At the HSE06 level, Cᵢ in α-Al₂O₃ (charge +3, spin 1/2, about C1 symmetry, nucleus: Al with 6 O at 1.75 to 2.17 Å, 2.43 Å from the atom with the most spin) (remark: a lower, rearranged state exists; the isotropic part lacks core polarization) shows a ²⁷Al isotropic hyperfine coupling constant of 16.3 MHz and a ²⁷Al dipolar hyperfine coupling b (A_∥ = a_iso + 2b) of 1.40 MHz.
According to HSE06, Cᵢ in AlN (charge +3, spin 1/2, about C3v symmetry, nucleus: Al with 4 N at 1.81 to 1.94 Å and 1 C at 2.24 Å, 2.24 Å from the atom with the most spin, mean of 3 alike) (remark: this charge is never the stable one; a lower, rearranged state exists; the isotropic part lacks core polarization) has a ²⁷Al isotropic hyperfine coupling constant of 1.35 MHz and a ²⁷Al dipolar hyperfine coupling b (A_∥ = a_iso + 2b) of 0.42 MHz.